Calculated properties

compound	symmetry	system	theory	remark	result
Pd3MgSr2Ge4	#21	La substitutional on Sr (La_Sr), 1 of 6 replaced	r2SCAN+SOC	doubtful: it includes the strain energy of another functional's geometry	substitutional energy -0.94 eV
Au6Pd	#123	-	r2SCAN+SOC	-	electronic density of states near the Fermi level (within about 0.4 eV) 0.294 states/eV per atom
rocksalt CeO	-	-	r2SCAN	-	average volume per atom 15.3 Å³ per atom
TiPdGe	F-43m	neutral Pd vacancy, 48-atom cell, from the pure elements	HSE06	doubtful: it includes the strain energy of another functional's geometry	formation energy 2.68 eV
Pt3LaB	#6	neutral B on the Pt site (B_Pt) (12-fold site), supercell of 30 atoms	PBEsol	-	electronic density of states near the Fermi level (within about 0.4 eV) 0.303 states/eV per atom
RhFeSrAs2	#119	neutral vacancy on the Sr sublattice (V_Sr), 25-atom cell, μi = μi(pure element)	HSE06	doubtful: it includes the strain energy of another functional's geometry	formation energy 2.74 eV
ordered AlP0.875As0.125	#6	neutral interstitial H (H_i), 32-atom cell, μi = μi(pure element)	LDA	doubtful: it includes the strain energy of another functional's geometry	formation energy 1.56 eV
L12 Ru3Nb	#221	Pt substitutional on Ru (Pt_Ru), 1 of 24 replaced	r2SCAN	-	unit cell dimension a 3.875 Å; doped-site bond distance d_avg, averaged over the 12 nearest neighbours 2.762 Å; ΔV_atom/V_atom 0.233 %
AlMo2Ti3	#123	(110)-oriented surface, d_slab = 9.1 Å	optB88-vdW	doubtful: it includes the strain energy of another functional's geometry	surface energy per unit area 2.27 J m⁻²
15R-SiC	-	Pt substitutional on Si (Pt_Si) (site 4 of 5), 1 of 35 replaced	AM05	doubtful: it includes the strain energy of another functional's geometry	substitutional energy 5.17 eV
CuPd6Pt	#123	Zn substitutional on Cu (Zn_Cu), 1 of 4 replaced	r2SCAN	-	substitutional energy -1.24 eV
Sn2Ge2BSi7	#1	dopants close together	PET-OMat-S (machine-learned potential)	-	E_int of the pair (< 0 for attraction) 0.574 eV
AlMo3V3	#2	(100)-oriented surface, d_slab = 10.2 Å	r2SCAN	-	surface energy per unit area 2.76 J m⁻²
Hf5C4N	#12	(100)-oriented surface, d_slab = 18.7 Å	HISS	-	computed energy gap 0.00 eV
ordered CdS0.25Se0.5Te0.25	#121	(100)-oriented surface, d_slab = 9.2 Å	HSE06	doubtful: the cell's symmetry or starting geometry may have kept it from a lower structure	computed Eg^dir 1.103 eV
SnBaF6	#166	-	PBEsol	-	photon energy at which the absorption coefficient reaches 10 μm⁻¹ 6.239 eV; reflectance (589 nm) 5.180 %; real refractive index (589 nm) 1.589; extinction coefficient k at 589 nm 0.000; real refractive index (193 nm) 1.923; extinction coefficient k at 193 nm 0.211
Zn4Hg2STe5	#8	-	HSE06	-	computed maximum bandgap in the neighbourhood of the Fermi energy 1.078 eV; computed HOMO-LUMO gap 1.078 eV
Al2Zr8C3N3	#164	-	HSE06	-	electronic density of states near the Fermi level (within about 0.4 eV) 0.227 states/eV per atom
Cr2Ti3C2N3	#166	neutral vacancy on the N sublattice (V_N) (next to 3 Cr and 3 Ti), 40-atom cell, μi = μi(pure element)	MACE-MPA-0 (machine-learned potential)	-	formation energy 1.40 eV
ordered In0.75Ga0.25P0.5Sb0.5	#6	Al substitutional on In (Al_In) (site 1 of 3), 1 of 12 replaced	LDA	-	electronic density of states near the Fermi level (within about 0.4 eV) 0.126 states/eV per atom
In2Po5	#12	ultrathin sheet, number of layers: 1	r2SCAN+D3(BJ)	-	formation energy from the elements -0.10 eV per atom
V2AlC MAX phase	P63/mmc	-	LDA	-	electronic density of states near the Fermi level (within about 0.4 eV) 0.549 states/eV per atom
CdVO3	Pnma	(100) surface, 7.1 Å film	r2SCAN+D3(BJ)	-	ionization energy 3.89 eV
ordered CsRhSe1.5S0.5	#8	-	HSE06	-	computed energy gap 1.86 eV
Na3InP2O8	C2/m	-	GW (G0W0 from r2SCAN)	-	computed maximum bandgap in the neighbourhood of the Fermi energy 6.367 eV; computed HOMO-LUMO gap 6.367 eV
AgAuSb	#216	(110)-oriented surface, d_slab = 18.2 Å	r2SCAN+SOC	-	work function Φ 4.80 eV
MgB7	#12	O substitutional on B (O_B) (site 1 of 5), 1 of 56 replaced	PBEsol	doubtful	M_tot per cell 0.321 μ_B; largest local magnetic moment (spin contribution) 0.027 μ_B
Ge2Sb2SeTe4	#8	(010)-oriented surface, d_slab = 5.9 Å	HSE06	-	electron affinity χ 3.67 eV
FeMn3Si4	#146	neutral Fe on the Si site (Fe_Si) (next to 1 Fe, 6 Mn and 6 Si), 32-atom cell, μi = μi(pure element)	SevenNet-0 (machine-learned potential)	-	formation energy 1.45 eV
Zn2Cu4Y3	#12	-	LDA	-	electronic density of states near the Fermi level (within about 0.2 eV) 0.717 states/eV per atom
NiIr9Ti2	#123	neutral interstitial N (N_i), 48-atom cell, μi = μi(pure element)	PET-OMAD-S (machine-learned potential)	-	formation energy 1.44 eV
AlInMg3O6	#160	neutral vacancy on the Mg sublattice (V_Mg) (site 3 of 3), supercell of 33 atoms	r2SCAN	-	average displacement of first-nearest-neighbor atoms away from the defect site 0.202 Å; greatest distance moved by any host atom 0.312 Å